SrAg2BiSb [P4/nmm], 121Sb Mössbauer spectrum / r2SCAN+rVV10 / Sb Mössbauer isomer shift with respect to InSb 1.40 mm/s / quadrupolar coupling constant at the Sb nucleus -2.32 mm/s / Sb-site V_zz 5.29 ×10²¹ V/m² / EFG asymmetry parameter η at the Sb site 0.00
La4SnCSb [Cmcm], Sb-121 Mossbauer data / r2SCAN / Sb Mössbauer isomer shift with respect to InSb 1.32 mm/s / quadrupolar coupling constant at the Sb nucleus 2.91 mm/s / Sb-site V_zz -6.64 ×10²¹ V/m² / EFG asymmetry parameter η at the Sb site 0.71
Hf2Pd2GaSb [I-42d], 121Sb Mössbauer spectrum / r2SCAN / Sb Mössbauer isomer shift with respect to InSb 2.38 mm/s / quadrupolar coupling constant at the Sb nucleus -0.93 mm/s / Sb-site V_zz 2.13 ×10²¹ V/m² / EFG asymmetry parameter η at the Sb site 0.00
SrCaAgSb [F-43m], Sb-121 Mossbauer data / r2SCAN+rVV10 / Sb Mössbauer isomer shift with respect to InSb 0.71 mm/s / quadrupolar coupling constant at the Sb nucleus 0.00 mm/s
KSbP2S6 [P21], Sb-121 Mossbauer data / r2SCAN / Sb Mössbauer isomer shift with respect to InSb -6.55 mm/s / quadrupolar coupling constant at the Sb nucleus 7.16 mm/s / Sb-site V_zz -16.3 ×10²¹ V/m² / EFG asymmetry parameter η at the Sb site 0.12
La5Ge2Sb2 [Cmce], Sb-121 Mossbauer data / r2SCAN+rVV10 / Sb Mössbauer isomer shift with respect to InSb 1.12 mm/s / quadrupolar coupling constant at the Sb nucleus -2.30 mm/s / Sb-site V_zz 5.24 ×10²¹ V/m² / EFG asymmetry parameter η at the Sb site 0.95
La6Ir3Sb [P21/m], Sb-121 Mossbauer data / r2SCAN / Sb Mössbauer isomer shift with respect to InSb 1.09 mm/s / quadrupolar coupling constant at the Sb nucleus -2.25 mm/s / Sb-site V_zz 5.13 ×10²¹ V/m² / EFG asymmetry parameter η at the Sb site 0.50
SbTe3 [C2/m], Sb-121 Mossbauer data / r2SCAN+rVV10 / Sb Mössbauer isomer shift with respect to InSb -4.01 mm/s / quadrupolar coupling constant at the Sb nucleus 0.24 mm/s / Sb-site V_zz 0.54 ×10²¹ V/m² / EFG asymmetry parameter η at the Sb site 0.98
Pr3Au3Sb4 [I-43d], 121Sb Mössbauer spectrum / r2SCAN+rVV10 / Sb Mössbauer isomer shift with respect to InSb 0.42 mm/s / quadrupolar coupling constant at the Sb nucleus 10.22 mm/s / Sb-site V_zz -23.3 ×10²¹ V/m² / EFG asymmetry parameter η at the Sb site 0.00
BaSb2As [C2/m], Sb-121 Mossbauer data / r2SCAN+rVV10 / Sb Mössbauer isomer shift with respect to InSb -0.95 mm/s / quadrupolar coupling constant at the Sb nucleus 19.86 mm/s / Sb-site V_zz -45.3 ×10²¹ V/m² / EFG asymmetry parameter η at the Sb site 0.44
AuSbPo [C2/c], Sb-121 Mossbauer data / r2SCAN+rVV10 / Sb Mössbauer isomer shift with respect to InSb -2.77 mm/s / quadrupolar coupling constant at the Sb nucleus 5.55 mm/s / Sb-site V_zz -12.7 ×10²¹ V/m² / EFG asymmetry parameter η at the Sb site 0.89
ScMg2Sb [P4/mmm], Sb-121 Mossbauer data / r2SCAN / Sb Mössbauer isomer shift with respect to InSb 1.28 mm/s / quadrupolar coupling constant at the Sb nucleus -5.54 mm/s / Sb-site V_zz 12.6 ×10²¹ V/m² / EFG asymmetry parameter η at the Sb site 0.03